Calculated properties

According to PBEsol, a 2D slab of CdBr2 has an electron affinity of 3.89 eV. At the GFN1-xTB (tight binding) level, SnSi4C5 in R3m (+1.5% shear strain between [1-100] and [0001]) shows a mean electron effective mass of 0.67 electron masses. According to PBE, trigonal InGaN2 in P3m1 (lattice parameters set to InAlN2 values) has a mean distance to the nearest neighbour of 1.987 Å and a mean distance from the Ga site to its 4 nearest neighbours of 1.990 Å. According to PBE, Ta2NbSi6 in C222 (+1.6% biaxial strain in the (001) plane) has a volume of 15.1 Å³ per atom.